AlRhZrMg (space group No. 216) by DFT (r2SCAN) → largest shear thickness coupling k2 3.5 %, largest clamped film e31f 1.07 C/m², largest harvesting figure 3.3 GPa
enargite-type Cu₃PS₄ by DFT (r2SCAN) → largest shear thickness coupling k2 0.4 %, largest clamped film e31f 0.18 C/m², largest harvesting figure 0.3 GPa
GaInZn₃O₆ (space group No. 160) by DFT (r2SCAN) → largest shear thickness coupling k2 0.7 %, largest clamped film e31f 0.25 C/m², largest harvesting figure 0.7 GPa
VAlInF₆ (space group No. 149) by r²SCAN+U and HSE06 → largest shear thickness coupling k2 1.2 %, largest clamped film e31f 0.19 C/m², largest harvesting figure 0.55 GPa
Ga₂ZnTe₃Se (space group No. 1) by r²SCAN+rVV10 and r²SCAN → largest shear thickness coupling k2 0.2 %, largest clamped film e31f 0.09 C/m², largest harvesting figure 0.07 GPa
Zr3Ni4Bi2Sb2 (space group I-42m) by DFT (r2SCAN) → largest shear thickness coupling k2 0.1 %, largest clamped film e31f 0.12 C/m², largest harvesting figure 0.07 GPa
NbOBr₂ (space group No. 5) by r²SCAN+rVV10 and r²SCAN → largest shear thickness coupling k2 38.0 %, largest clamped film e31f 0.90 C/m², largest harvesting figure 8.9 GPa
HgTl₂SiSe₄ (space group No. 121) by r²SCAN+rVV10 and r²SCAN → largest shear thickness coupling k2 9.8 %, largest clamped film e31f 0.74 C/m², largest harvesting figure 2.4 GPa